## Zn₇Se₆Te in No. 160
DFT (r2SCAN) results
remark: without LO-TO splitting
highest-frequency Γ mode without LO–TO splitting: 243 1/cm

## BaSrSi in No. 216
PET-OMat-S (machine-learned potential) results
remark: without LO-TO splitting
highest-frequency Γ mode without LO–TO splitting: 167 1/cm

## MnAlO₃ in No. 148
PET-OMat-S (machine-learned potential) results
remark: not the ground state; without LO-TO splitting
highest-frequency Γ mode without LO–TO splitting: 629 1/cm

## TaMoCo2 in Pmmm
DFT (PBEsol) results
remark: without LO-TO splitting
highest-frequency Γ mode without LO–TO splitting: 256 1/cm